* CsClF2 [Pnnm]: r2SCAN+D3(BJ)-ATM hole conductivity effective mass (directional harmonic mean) 4.210 m_e
* BaNiAs [P-6m2]: PET-OMat-S (machine-learned potential) formation energy from the elements -0.69 eV per atom
* SrRu2Si2 [I4/mmm]: PBEsol single-crystal elastic constant C33 104.0 GPa, single-crystal elastic constant C44 65.81 GPa, directionally averaged bare plasma frequency 2.993 eV, intraband plasma energy for polarisation parallel to the basal plane 3.132 eV, unscreened plasma frequency along c 2.692 eV, ρ × λ (directional average) 23.14 10⁻¹⁶ Ω m²
* NaCdPO4 (sodium cadmium phosphate) [I-4], +3% equibiaxial strain in (100), other strain components zero: PBEsol static relative permittivity 6.3
* BaSn3Te4 [Pm-3m]: PET-OMAD-S (machine-learned potential) modulus of rigidity (Hill average) 18.79 GPa, Young's modulus (Voigt–Reuss–Hill average) 48.32 GPa, maximum zone-centre vibrational frequency of the computational cell 158.4 cm⁻¹, Poisson's ratio (Hill) 0.286, longitudinal wave velocity of the polycrystalline aggregate 3.215 km s⁻¹, isotropic aggregate V_S 1.761 km s⁻¹
* CaIrAl4Si2 [P4/mmm]: r2SCAN electron-phonon resistivity at 300 K 29.2 μΩ-cm
* Mg2STe [I-42d]: HSE06 theoretical direct gap E_g,dir 3.351 eV
* Zn2SnTe4 [I-4]: LDA modulus of rigidity (Hill average) 21.47 GPa, Young's modulus (Voigt–Reuss–Hill average) 54.08 GPa, single-crystal elastic constant C11 56.01 GPa, single-crystal elastic constant C12 30.55 GPa, single-crystal elastic constant C13 27.17 GPa
* AgPd [I41/amd]: LAK D(E) averaged from about 0.2 eV below to about 0.2 eV above E_F 0.285 states/eV per atom
* B2CTe [I-42d]: PET-OMat-S (machine-learned potential) modulus of rigidity (Hill average) 127.1 GPa, Young's modulus (Voigt–Reuss–Hill average) 302.8 GPa, single-crystal elastic constant C11 322.7 GPa, single-crystal elastic constant C12 51.42 GPa, single-crystal elastic constant C13 106.2 GPa, single-crystal elastic constant C33 300.2 GPa
* Sc3Rh2Pt [P4/mmm]: PET-MAD-S 1.6 (machine-learned potential) single-crystal elastic constant C44 58.22 GPa, Poisson's ratio (Hill) 0.334, longitudinal wave velocity of the polycrystalline aggregate 4.732 km s⁻¹, isotropic aggregate V_S 2.362 km s⁻¹, Θ_D (elastic) 307.6 K
* Ta4NiIr7 [C2/m], (001) biaxial strain, ε = +2%: r2SCAN+rVV10+SOC volume 15.1 Å^3/atom
* HfTaAg [P4/nmm]: MACE-MPA-0 (machine-learned potential) lowest zone-center optical phonon frequency (negative if imaginary) 64.08 cm⁻¹
* Ta5Mo [P-1]: HISS D(E) averaged from about 0.4 eV below to about 0.4 eV above E_F 0.808 states/eV per atom
* NiAu5 [Cmmm]: r2SCAN (remark: without LO-TO splitting) top zone-centre optical mode 158 cm⁻¹
* ordered Ba2Sb0.5P0.5 [P4/mmm], keeping the Ba4AsP lattice: PBEsol D(E) averaged from about 0.2 eV below to about 0.2 eV above E_F 0.677 states/eV per atom, directionally averaged bare plasma frequency 2.303 eV, intraband plasma energy for polarisation parallel to the basal plane 2.304 eV, unscreened plasma frequency along c 2.301 eV, ρ × λ (directional average) 33.24 10⁻¹⁶ Ω m², in-plane ρλ product 31.57 10⁻¹⁶ Ω m²
* ZrTi2Mo [P4/mmm]: LDA (VWN) D(E) averaged from about 0.2 eV below to about 0.2 eV above E_F 1.616 states/eV per atom, Fermi velocity averaged over the Fermi surface 2.799 10⁵ m/s
* InCu2Sn4 [R-3m], +1% biaxial strain in the (11-20) plane: HSE12 theoretical bandgap energy 0.00 eV
* CrIr2 [C2/m]: HSE06 volume 13.9 Å^3/atom
* BaMn2Sb2 [I4/mmm]: HSE12s (remark: not the ground state; doubtful: it relaxed to a cell whose proportions differ from the given one's by over 8%) lowest zone-center optical phonon frequency (negative if imaginary) 54.23 cm⁻¹
* Zr2Zn2GaGe [P-6m2]: PET-OMAD-S (machine-learned potential) bulk modulus B_0 115 GPa
* CaPdAuGa [R3m]: PBEsol bulk modulus B_0 62 GPa
* SrCaMgAsP [Cmc2_1]: PET-OMAD-S (machine-learned potential) formation energy from the elements -1.10 eV per atom
* Cs3Au3P2 [R-3m]: PBEsol lowest zone-center optical phonon frequency (negative if imaginary) 34.76 cm⁻¹
* CdAl4P4Se [R3m]: mBEEF theoretical direct gap E_g,dir 2.882 eV
* CrRh4 [I4/m], under uniaxial strain of +1% in the [100] direction: MGGAC magnetization M 0.34 μB/atom
* LiZnNO4 [I-4]: SevenNet-l3i5+D3(BJ) (machine-learned potential) lowest zone-center optical phonon frequency (negative if imaginary) 128.6 cm⁻¹
* Cd7STe6 [R-3m]: r2SCAN volume 26.9 Å^3/atom
* Hf3S4Se2 [P3m1]: rVV10 single-crystal elastic constant C33 42.61 GPa, single-crystal elastic constant C44 10.22 GPa, Poisson's ratio (Hill) 0.236, hole conductivity effective mass (directional harmonic mean) 0.319 m_e
* Rb2PdF3Cl [Amm2], keeping the K2PdF3Cl lattice: r2SCAN+D3(BJ)-ATM lowest zone-center optical phonon frequency (negative if imaginary) 84.70 cm⁻¹, average electronic part of the relative permittivity 2.706, polarization-averaged long-wavelength refractive index 1.645
* La2AgC [R-3m]: r2SCAN D(E) averaged from about 0.2 eV below to about 0.2 eV above E_F 0.756 states/eV per atom, Fermi velocity averaged over the Fermi surface 3.073 10⁵ m/s, directionally averaged bare plasma frequency 3.022 eV, intraband plasma energy for polarisation parallel to the basal plane 3.499 eV, unscreened plasma frequency along c 1.704 eV, ρ × λ (directional average) 19.73 10⁻¹⁶ Ω m²
* AsTaO4 [I4_1/a]: HISS (remark: without LO-TO splitting) top zone-centre optical mode 819 cm⁻¹